P on Si's site near the interface of HfO2/SiO2 on Si0.75Ge0.25(001) strained to Si, 2.1 Å into the Si0.75Ge0.25 from interface 1, the upper (001) face of Si0.75Ge0.25 against SiO2 / HISS (remark: one site in one model; one charge is only metastable; includes a wider rearrangement of the stack; the same calculation in HSE06 missed its lab check) / thermodynamic charge transition level ε(0/-1) referenced to the Si0.75Ge0.25 valence band maximum 1.33 eV